hexagonal aluminum nitride in P63mc, #186, wurtzite phase, tensile loading in the [0001] direction under 8 GPa constant confining pressure, remaining stresses relaxed, stress and strain measured from the hydrostatically compressed state
functional: RPBE
true tensile stress at 1% strain: 3.24 GPa
true tensile stress at 2.5% strain: 8.34 GPa
true tensile stress at 5% strain: 17.1 GPa
true tensile stress at 7.5% strain: 25.6 GPa
true tensile stress at 10% strain: 33.4 GPa
true tensile stress at 12.5% strain: 39.8 GPa

cubic gallium(III) arsenide in F-43m, #216, constant hydrostatic P = 8 GPa, tension ∥ [111], other σ_ij relaxed, σ and ε referenced to the state under P alone
functional: RPBE
true tensile stress at 1% strain: 1.42 GPa
true tensile stress at 2.5% strain: 3.51 GPa
true tensile stress at 5% strain: 6.89 GPa
true tensile stress at 7.5% strain: 10.0 GPa
true tensile stress at 10% strain: 12.8 GPa
true tensile stress at 12.5% strain: 15.1 GPa

RuAl in Pm-3m, under a constant hydrostatic pressure of 4 GPa, in tension along [111], other stresses relaxed, stress and strain counted from the hydrostatic state
functional: PBEsol
remark: past the first instability in r2SCAN
true tensile stress at 15% strain: 25.9 GPa
true tensile stress at 17.5% strain: 26.3 GPa
true tensile stress at 20% strain: 26.0 GPa
true tensile stress at 22.5% strain: 25.9 GPa
true tensile stress at 25% strain: 26.1 GPa
true tensile stress at 27.5% strain: 26.1 GPa

Si in Fd-3m, in uniaxial strain normal to (100), lateral lattice held
functional: PBEsol
true tensile stress at 36% strain: 26.3 GPa

hexagonal gallium(III) nitride in P63mc, #186, wurtzite phase, tensile loading in the [0001] direction under 4 GPa constant confining pressure, remaining stresses relaxed, stress and strain measured from the hydrostatically compressed state
functional: PBEsol
true tensile stress at 1% strain: 3.60 GPa
true tensile stress at 2.5% strain: 8.95 GPa
true tensile stress at 5% strain: 17.6 GPa
true tensile stress at 7.5% strain: 25.4 GPa
true tensile stress at 10% strain: 32.1 GPa
true tensile stress at 12.5% strain: 36.9 GPa

cubic cobalt disilicide in Fm-3m, #225, fluorite-type structure, in uniaxial strain normal to (100), lateral lattice held
functional: RPBE
remark: past the first instability in r2SCAN
true tensile stress at 27% strain: 27.0 GPa
true tensile stress at 30% strain: 28.2 GPa
true tensile stress at 33% strain: 29.2 GPa
true tensile stress at 36% strain: 30.2 GPa
true tensile stress at 39% strain: 30.8 GPa
true tensile stress at 42% strain: 31.3 GPa

cubic copper in Fm-3m, #225, tensile axis [100], superimposed isotropic tension held at 2 GPa, remaining stresses relaxed, with the hydrostatically expanded crystal as the stress and strain reference
functional: r2SCAN
remark: past the first instability in r2SCAN
true tensile stress at 37.5% strain: 25.8 GPa
true tensile stress at 40% strain: 25.6 GPa
true tensile stress at 42.5% strain: 25.1 GPa